DFT results

Si2Cl6/hydroxylated β-Ga2O3(010) with terminal and bridging OH coverages of 5.8 and 5.8 nm⁻² respectively, molecular adsorbate, areal density 0.73 nm⁻² / r²SCAN+rVV10 (remark: partly dissociated, with a bond stretched by over 18%; at best metastable, as a reacted form is lower in r2SCAN+rVV10; a bond of the surface opens) / shortest Si-O bond length between adsorbate and surface: 1.62 Å / length of the shortest O-H···Cl H-bond, measured from the surface H atom to the acceptor: 1.97 Å / largest change in Si-Cl bond length on adsorption: 0.382 Å / largest change in Si–Si bond distance upon adsorption: 0.035 Å